Simulation summary

Task: estimate the RPBE + a Boltzmann size-effect model result for CaAg in Cmcm (averaged over orientations, single crystal with fully diffuse surfaces) (remark: not checked against measurements; its bulk resistivity comes from a calculation that missed its lab check).
Answer: resistivity of a 5 nm wide square wire at 295 K 43.7 uOhm cm, resistivity of a 10 nm wide square wire at 295 K 27.4 uOhm cm, resistivity of a 20 nm wide square wire at 295 K 19.0 uOhm cm and resistivity of a 50 nm wide square wire at 295 K 13.9 uOhm cm

Task: estimate the PBEsol + a Boltzmann size-effect model result for B19 RhMo ((100) top surface, current along [010], single crystal with fully diffuse surfaces) (remark: not checked against measurements; its bulk resistivity comes from a calculation that missed its lab check; the lattice has imaginary phonons at 295 K in one or more functionals).
Answer: resistivity of a 5 nm wide square wire at 295 K 16.4 uOhm cm, resistivity of a 10 nm wide square wire at 295 K 13.3 uOhm cm and resistivity of a 20 nm wide square wire at 295 K 11.4 uOhm cm

Q: What does r2SCAN + a Boltzmann size-effect model give for GaPdLi2 in F-43m (averaged over orientations, single crystal with fully diffuse surfaces) (remark: not checked against measurements; its bulk resistivity comes from a calculation that missed its lab check)?
A: The resistivity of a 5 nm wide square wire at 295 K is 24.5 uOhm cm, the resistivity of a 10 nm wide square wire at 295 K is 16.5 uOhm cm, the resistivity of a 20 nm wide square wire at 295 K is 12.4 uOhm cm and the resistivity of a 50 nm wide square wire at 295 K is 10.0 uOhm cm.

Q: What does r2SCAN + a Boltzmann size-effect model give for Heusler InCu2Lu ((001) top surface, current along [110], single crystal with fully diffuse surfaces) (remark: not checked against measurements; its bulk resistivity comes from a calculation that missed its lab check)?
A: The resistivity of a 5 nm wide square wire at 295 K is 46.0 uOhm cm, the resistivity of a 10 nm wide square wire at 295 K is 29.3 uOhm cm and the resistivity of a 20 nm wide square wire at 295 K is 21.0 uOhm cm.

Task: estimate the r2SCAN+SOC + a Boltzmann size-effect model result for BeAu2 in I4/mmm (averaged over orientations, single crystal with fully diffuse surfaces) (remark: not checked against measurements; its bulk resistivity comes from a calculation that missed its lab check).
Answer: resistivity of a 5 nm wide square wire at 295 K 27.5 uOhm cm, resistivity of a 10 nm wide square wire at 295 K 18.5 uOhm cm, resistivity of a 20 nm wide square wire at 295 K 13.9 uOhm cm and resistivity of a 50 nm wide square wire at 295 K 11.3 uOhm cm

Q: What does r2SCAN + a Boltzmann size-effect model give for Cr3Si-type Mo3Si (averaged over orientations, single crystal with fully diffuse surfaces) (remark: not checked against measurements; its bulk resistivity comes from a calculation that missed its lab check)?
A: The resistivity of a 5 nm wide square wire at 295 K is 31.4 uOhm cm, the resistivity of a 10 nm wide square wire at 295 K is 21.9 uOhm cm, the resistivity of a 20 nm wide square wire at 295 K is 17.2 uOhm cm and the resistivity of a 50 nm wide square wire at 295 K is 14.6 uOhm cm.

Task: estimate the r2SCAN + a Boltzmann size-effect model result for β1-AlCu3 ((111) top surface, current along [10-1], single crystal with fully diffuse surfaces) (remark: not checked against measurements; its bulk resistivity comes from a calculation that missed its lab check; the phonons aren't converged; the lattice has imaginary phonons at 295 K in one or more functionals).
Answer: resistivity of a 5 nm wide square wire at 295 K 20.4 uOhm cm, resistivity of a 10 nm wide square wire at 295 K 12.2 uOhm cm and resistivity of a 20 nm wide square wire at 295 K 8.02 uOhm cm

Task: estimate the r2SCAN + a Boltzmann size-effect model result for orthorhombic NiSi in Pnma ((111) top surface, current in that plane and perpendicular to [1-10], single crystal with fully diffuse surfaces) (remark: not checked against measurements; its bulk resistivity comes from a calculation that missed its lab check).
Answer: resistivity of a 5 nm wide square wire at 295 K 37.6 uOhm cm, resistivity of a 10 nm wide square wire at 295 K 23.2 uOhm cm and resistivity of a 20 nm wide square wire at 295 K 16.0 uOhm cm